Within PBEsol, willemite-II trisilicon tetranitride ((111) plane strained biaxially by +1.2%) (remark: doubtful) is found to have a directionally averaged hole effective mass (harmonic mean) of 1.259 m_e and a total energy per atom referenced to zero strain of 5.014 meV/atom. Within PBE, Sr2BiAsO6 (I4/m) (-1.5% biaxial strain in the (001) plane) is found to have a total energy per atom referenced to zero strain of 4.836 meV/atom and a mean biaxial stress (tension positive) of -3.494 GPa. A 2D form of ordered GaTe0.25Se0.25S0.5 was studied in BLYP, where its computed band gap equals 1.21 eV. Within PET-OMat-S (machine-learned potential), CsBiO3 (Pm-3m) (keeping the RbBiO3 lattice) is found to have a longitudinal acoustic velocity (polycrystalline average) of 4.952 km/s, a transverse acoustic velocity vT in polycrystalline form of 2.963 km/s and an elastic Debye temperature θD of 384.7 K.